Relaxed structures from a DFT study of these cases:
- solid Dy(C5Me5)2(C5HMe4) (C5HMe4 has SMILES Cc1c(C)c(C)[cH-]c1C); molecular crystal
- gaseous Dy(C5Me5)2(C5HMe4) (C5HMe4 has SMILES Cc1c(C)c(C)[cH-]c1C)

They can include metastable forms, forms that only their symmetry keeps from distorting, and reference structures, such as a clean host or a free molecule. Many lattices were held, and may come from another functional.

The crystal (DyC29H43), relaxed in rev-vdW-DF2 with the lattice free:
{"group": "P-1", "cell": {"a": 9.941, "b": 14.3, "c": 17.58, "alpha": 87.22, "beta": 89.25, "gamma": 80.48}, "sites": [["C", "2i", 0.0004, 0.3877, 0.2431], ["C", "2i", 0.0024, 0.7576, 0.4844], ["C", "2i", 0.0045, 0.569, 0.5787], ["C", "2i", 0.0066, 0.0739, 0.3967], ["C", "2i", 0.0071, 0.7144, 0.206], ["C", "2i", 0.0078, 0.8139, 0.2069], ["C", "2i", 0.0079, 0.8692, 0.2773], ["C", "2i", 0.0123, 0.1477, 0.8693], ["C", "2i", 0.0138, 0.6471, 0.2746], ["C", "2i", 0.0154, 0.3356, 0.3873], ["C", "2i", 0.02, 0.0462, 0.8974], ["C", "2i", 0.0204, 0.3083, 0.8699], ["C", "2i", 0.021, 0.3156, 0.3086], ["C", "2i", 0.0213, 0.2482, 0.431], ["C", "2i", 0.0303, 0.1736, 0.3791], ["C", "2i", 0.0315, 0.1608, 0.2328], ["C", "2i", 0.0321, 0.2227, 0.9168], ["C", "2i", 0.0339, 0.2149, 0.3037], ["C", "2i", 0.0574, 0.4018, 0.8897], ["C", "2i", 0.0836, 0.205, 0.997], ["C", "2i", 0.1488, 0.6243, 0.9472], ["C", "2i", 0.2586, 0.6477, 0.9969], ["C", "2i", 0.2764, 0.0601, 0.5285], ["C", "2i", 0.2878, 0.8148, 0.9347], ["C", "2i", 0.3056, 0.878, 0.1875], ["C", "2i", 0.3068, 0.4078, 0.3266], ["C", "2i", 0.3084, 0.486, 0.0771], ["C", "2i", 0.3264, 0.7284, 0.9869], ["C", "2i", 0.3308, 0.5849, 0.0537], ["C", "2i", 0.3374, 0.2871, 0.2156], ["C", "2i", 0.3446, 0.2475, 0.7547], ["C", "2i", 0.3466, 0.031, 0.1106], ["C", "2i", 0.3468, 0.0614, 0.8505], ["C", "2i", 0.3468, 0.7155, 0.2695], ["C", "2i", 0.3502, 0.5306, 0.4234], ["C", "2i", 0.3537, 0.513, 0.657], ["C", "2i", 0.3573, 0.1068, 0.4697], ["C", "2i", 0.3648, 0.6562, 0.7821], ["C", "2i", 0.366, 0.9823, 0.3642], ["C", "2i", 0.3684, 0.7495, 0.5796], ["C", "2i", 0.3849, 0.3543, 0.2682], ["C", "2i", 0.3909, 0.7983, 0.2262], ["C", "2i", 0.3926, 0.9398, 0.1556], ["C", "2i", 0.3932, 0.4641, 0.3608], ["C", "2i", 0.4013, 0.0699, 0.3978], ["C", "2i", 0.4162, 0.2437, 0.551], ["C", "2i", 0.4169, 0.8998, 0.7038], ["C", "2i", 0.4272, 0.1845, 0.4822], ["C", "2i", 0.444, 0.2287, 0.9706], ["C", "2i", 0.4442, 0.7128, 0.0346], ["C", "2i", 0.4449, 0.4256, 0.8716], ["C", "2i", 0.4455, 0.625, 0.0766], ["C", "2i", 0.4723, 0.1867, 0.7837], ["C", "2i", 0.4723, 0.0995, 0.826], ["C", "2i", 0.4785, 0.5535, 0.6752], ["C", "2i", 0.4812, 0.8072, 0.58], ["C", "2i", 0.4826, 0.6214, 0.7314], ["C", "2i", 0.4994, 0.8766, 0.633], ["Dy", "2i", 0.2274, 0.7406, 0.1243], ["Dy", "2i", 0.2669, 0.2413, 0.3668], ["H", "2i", 0.0024, 0.0541, 0.7368], ["H", "2i", 0.0053, 0.1686, 0.5381], ["H", "2i", 0.0065, 0.6467, 0.811], ["H", "2i", 0.0067, 0.9395, 0.5418], ["H", "2i", 0.0111, 0.5108, 0.6225], ["H", "2i", 0.0123, 0.1744, 0.0358], ["H", "2i", 0.0274, 0.9979, 0.8501], ["H", "2i", 0.0299, 0.5395, 0.1102], ["H", "2i", 0.0406, 0.6806, 0.3261], ["H", "2i", 0.0635, 0.1996, 0.1818], ["H", "2i", 0.0688, 0.5943, 0.9791], ["H", "2i", 0.0696, 0.966, 0.0679], ["H", "2i", 0.0703, 0.2759, 0.5477], ["H", "2i", 0.0725, 0.8538, 0.7783], ["H", "2i", 0.079, 0.4387, 0.4602], ["H", "2i", 0.0798, 0.1411, 0.6858], ["H", "2i", 0.0818, 0.4314, 0.2363], ["H", "2i", 0.086, 0.376, 0.7144], ["H", "2i", 0.0884, 0.9375, 0.6309], ["H", "2i", 0.0891, 0.0192, 0.3767], ["H", "2i", 0.0896, 0.5822, 0.2682], ["H", "2i", 0.096, 0.5627, 0.75], ["H", "2i", 0.0996, 0.0915, 0.2373], ["H", "2i", 0.0998, 0.5572, 0.5448], ["H", "2i", 0.0998, 0.687, 0.9133], ["H", "2i", 0.1006, 0.8495, 0.3123], ["H", "2i", 0.1054, 0.27, 0.0217], ["H", "2i", 0.1056, 0.7202, 0.4701], ["H", "2i", 0.1066, 0.3972, 0.9458], ["H", "2i", 0.1105, 0.0234, 0.9336], ["H", "2i", 0.1314, 0.4235, 0.8477], ["H", "2i", 0.1797, 0.1537, 0.998], ["H", "2i", 0.1918, 0.0311, 0.5041], ["H", "2i", 0.1927, 0.5711, 0.9064], ["H", "2i", 0.196, 0.4259, 0.3286], ["H", "2i", 0.1961, 0.8114, 0.9012], ["H", "2i", 0.1987, 0.903, 0.2006], ["H", "2i", 0.2112, 0.4709, 0.0553], ["H", "2i", 0.234, 0.1092, 0.5725], ["H", "2i", 0.2355, 0.0535, 0.1152], ["H", "2i", 0.2384, 0.314, 0.1884], ["H", "2i", 0.2398, 0.5582, 0.4208], ["H", "2i", 0.2641, 0.7349, 0.3111], ["H", "2i", 0.2681, 0.8811, 0.966], ["H", "2i", 0.271, 0.2681, 0.8011], ["H", "2i", 0.2713, 0.5679, 0.6335], ["H", "2i", 0.2793, 0.0552, 0.8022], ["H", "2i", 0.2842, 0.1082, 0.8903], ["H", "2i", 0.2903, 0.2084, 0.7155], ["H", "2i", 0.2908, 0.7817, 0.5372], ["H", "2i", 0.2921, 0.716, 0.7561], ["H", "2i", 0.3031, 0.9964, 0.3122], ["H", "2i", 0.3047, 0.5993, 0.7956], ["H", "2i", 0.3093, 0.4728, 0.1396], ["H", "2i", 0.3106, 0.6588, 0.2351], ["H", "2i", 0.3107, 0.4804, 0.7083], ["H", "2i", 0.3112, 0.9423, 0.406], ["H", "2i", 0.3162, 0.747, 0.635], ["H", "2i", 0.3183, 0.9457, 0.6899], ["H", "2i", 0.3185, 0.2439, 0.5813], ["H", "2i", 0.3276, 0.2134, 0.2406], ["H", "2i", 0.3438, 0.0002, 0.5576], ["H", "2i", 0.3636, 0.3128, 0.7237], ["H", "2i", 0.3703, 0.824, 0.8935], ["H", "2i", 0.3705, 0.4963, 0.4808], ["H", "2i", 0.3714, 0.0253, 0.0491], ["H", "2i", 0.3717, 0.2461, 0.9232], ["H", "2i", 0.372, 0.9906, 0.8793], ["H", "2i", 0.3752, 0.4575, 0.615], ["H", "2i", 0.3752, 0.3784, 0.8546], ["H", "2i", 0.3842, 0.4852, 0.9011], ["H", "2i", 0.3857, 0.2421, 0.0242], ["H", "2i", 0.3908, 0.4328, 0.054], ["H", "2i", 0.3928, 0.8359, 0.735], ["H", "2i", 0.3957, 0.0896, 0.1298], ["H", "2i", 0.3977, 0.6791, 0.8368], ["H", "2i", 0.4037, 0.5923, 0.4203], ["H", "2i", 0.4043, 0.6757, 0.5644], ["H", "2i", 0.4133, 0.2691, 0.1701], ["H", "2i", 0.4249, 0.3182, 0.5352], ["H", "2i", 0.4333, 0.6726, 0.3], ["H", "2i", 0.4589, 0.9344, 0.3469], ["H", "2i", 0.4702, 0.9392, 0.7427], ["H", "2i", 0.4827, 0.1519, 0.9702], ["H", "2i", 0.4864, 0.4569, 0.8195], ["H", "2i", 0.4977, 0.2175, 0.5928]]}

A free molecule (29 C, 1 Dy and 43 H atoms), relaxed in rev-vdW-DF2:
73
pbc="F F F"
H -4.02 -3.512 1.652
H -2.86 -4.377 2.682
H -2.696 -4.442 0.921
H -4.618 -1.094 1.953
H -4.233 -1.165 0.228
H -3.928 0.329 1.141
H 1.13 -3.58 2.654
H 0.045 -4.541 1.629
H -0.356 -4.279 3.327
H 1.153 2.308 3.593
H -0.493 1.663 3.418
H -0.221 3.413 3.445
H -2.323 4.116 0.961
H -2.393 2.633 1.93
H -2.774 2.584 0.196
H 3.689 1.843 0.793
H 2.977 1.76 2.418
H 3.421 3.328 1.719
H -1.171 4.501 -1.648
H -1.655 2.869 -2.124
H -0.13 3.553 -2.724
H 2.846 4.156 -1.207
H 2.038 3.249 -2.495
H 3.268 2.461 -1.485
H -2.034 -2.607 -0.845
H -0.641 -3.589 -0.381
H -1.196 -3.589 -2.072
H 2.479 -3.552 -1.247
H 1.525 -3.305 0.23
H 2.988 -2.338 -0.062
H -2.015 -1.063 -3.832
H -1.973 0.594 -3.206
H -2.633 -0.722 -2.206
H 3.794 -1.153 -2.657
H 3.782 -0.225 -1.151
H 3.443 0.584 -2.696
H 0.886 0.452 -4.764
H 1.761 1.586 -3.725
H -0.011 1.667 -3.844
H -1.448 0.674 1.906
H 1.816 -0.477 1.389
H 1.261 0.069 2.985
H 1.777 -1.611 2.697
C -2.094 -2.549 1.809
C -2.495 -1.232 1.536
C -0.7 -2.55 2.085
C -2.957 -3.772 1.763
C -3.88 -0.769 1.199
C 0.071 -3.785 2.436
C 0.193 2.458 3.077
C -2.103 3.033 0.947
C 2.986 2.34 1.482
C -0.783 3.485 -1.844
C 2.426 3.168 -1.472
C -1.045 -2.954 -1.18
C 2.103 -2.784 -0.545
C -1.836 -0.461 -2.921
C 3.272 -0.338 -2.125
C 0.847 0.982 -3.794
C -1.353 -0.384 1.661
C 0.373 2.507 1.587
C -0.655 2.785 0.641
C 1.616 2.477 0.882
C -0.053 2.959 -0.642
C 1.359 2.786 -0.488
C -0.126 -1.822 -1.513
C 1.277 -1.76 -1.267
C -0.471 -0.72 -2.352
C 1.807 -0.643 -1.986
C 0.729 -0.014 -2.679
C -0.222 -1.218 2.015
C 1.183 -0.78 2.29
Dy 0.276 0.382 -0.095
